Simulation summary

With DFT (r2SCAN), we obtain for K₂NiBr₅ [P4/mmm, #123] (remark: doubtful: the cell's symmetry or starting geometry may have kept it from a lower structure) a N(E) within ~0.4 eV of EF of 0.201 states/eV per atom, a DOS spin polarization near EF of 34.83 % and a maximum local spin moment of 0.283 μB.
Calculations on the (010) surface of MgLa2PtO6 [P21/c] (11.3 Å film) with DFT (LDA) yield an ionization energy of 5.39 eV.
With DFT-PBEsol, we obtain for La₂Zr₃Zn₂ [R3m, #160] an elastic constant C33 of 102.7 GPa, an elastic constant C44 of 24.80 GPa, a Poisson's ratio from the Hill-averaged bulk and shear moduli of 0.303, a polycrystalline longitudinal sound velocity of 3.946 km s⁻¹, a transverse acoustic velocity vT in polycrystalline form of 2.099 km s⁻¹ and a θD^el of 243.3 K.
Calculations on a (112̄0)-oriented film of SrAlSiH (thickness ≈ 8 Å) with DFT-PBEsol yield a computed smallest valence-to-conduction band gap at the same k-point of 0.824 eV.
Calculations on Li substituting for In in alpha′-Ag3In [Pm-3m] (1 in 8) with DFT (r2SCAN) yield a N(E) within ~0.4 eV of EF of 0.277 states/eV per atom.
Calculations on the (111) surface of cobalt [Fm3̄m, #225] (4.0-Å-thick slab) with DFT-PBEsol yield a N(E) within ~0.2 eV of EF of 0.785 states/eV per atom, a DOS spin polarization near EF of -59.35 %, a maximum local spin moment of 1.700 μB, a magnetocrystalline anisotropy energy (MAE, easy axis positive) of 0.077 meV/atom, a magnetocrystalline anisotropy energy per unit film area (positive for an easy axis) of 0.477 mJ/m² and an orbital magnetic moment of the most magnetic element of 0.077 μB.
Calculations on NbCo₂Cu [Fm3̄m, #225] with PET-OMat-S (machine-learned potential) yield a mean atomic volume of 12.6 Å3/atom.
With hybrid DFT (HSE06), we obtain for Na substituting for Mo in Mo [Im-3m] (1 in 32) (remark: doubtful) a N(E) within ~0.4 eV of EF of 0.431 states/eV per atom.
Calculations on K₈Sc₄In₄PO₁₅ [Cm, #8] with r2SCAN+rVV10 yield a computed maximum bandgap in the neighbourhood of the Fermi energy of 1.840 eV and a computed E_gap (HOMO-LUMO) of 0.720 eV.
With rVV10, we obtain for a neutral Al-on-Pt antisite in RhPtAl2 [Cmmm] (32-atom cell, from the pure elements) (remark: doubtful: it includes the strain energy of another functional's geometry) a ΔEf of 2.04 eV.
With hybrid DFT (HSE06), we obtain for the Co_Si defect in gupeiite (triiron silicide) (1 in every 8 substituted) (remark: doubtful: it includes the strain energy of another functional's geometry) an energy of substitution of -1.16 eV.
With TM, we obtain for the Cd_Mg defect in SrMgIn₂Al [I4̄m2, #119] (1 in every 5 substituted) (remark: doubtful: it includes the strain energy of another functional's geometry) an energy of substitution of 0.12 eV.
Calculations on the V_Co⁰ defect in RuCoNiAl [I4̄m2, #119] (32-atom cell, chemical potentials of the pure elements) with DFT (r2SCAN) yield a ΔEf of 1.14 eV.
With DFT (r2SCAN), we obtain for the V_Ta⁰ defect (site 1 of 3) in Ta₃NbTi₂C₆ [P3m1, #156] (cell size N_atoms = 48) a N(E) within ~0.4 eV of EF of 0.267 states/eV per atom.
With hybrid DFT (HSE06), we obtain for the (101̄0) surface of PtAg₅ [P6̄2m, #189] (8.5-Å-thick slab) a computed Eg of 0.00 eV.
Calculations on the (101̄0) surface of Ca₂VIr₃ [P6₃/mmc, #194] (4.7-Å-thick slab) with vdW-DF-cx (remark: doubtful: it includes the strain energy of another functional's geometry) yield a γ_surf of 2.08 J m⁻².